Q: What does PBEsol ΔSCF on r2SCAN+rVV10 geometries give for a C atom (in a molecule with no bond to the surface; bonded to H and 2 N; C-N 1.32 to 1.36 Å) of intact adsorbed 1,2,4-triazole on amorphous SiO$_2$ surface at a coverage of 4.1 Si-CH$_3$ groups per nm² (coverage 0.69 per nm²) (remark: not checked against measurements; one small patch, and a learned potential made the glass)?
A: The core-level C 1s binding-energy shift (relative to C bonded to H and 2 N in gaseous triazole, 1.32 and 1.36 Å from its heavy neighbours) is -1.72 eV.